First-principles data

## wurtzite AlN in P63mc, interstitial O, charge +1, 1 unpaired electron, no free-carrier scattering, 1e20 defects/cm³
r2SCAN + T-matrix and Boltzmann transport results
remark: this method missed its lab check on dopants that give free carriers; the defect's scattering is probably a little low; leaves out scattering by the defect's spin or reorientation
mean phonon-defect scattering rate (2 THz): 0.34 ns⁻¹
mean phonon-defect scattering rate (3 THz): 2.2 ns⁻¹
mean phonon-defect scattering rate (4 THz): 11 ns⁻¹
mean phonon-defect scattering rate (6 THz): 180 ns⁻¹
mean phonon-defect scattering rate (8 THz): 120 ns⁻¹
mean phonon-defect scattering rate (12 THz): 66 ns⁻¹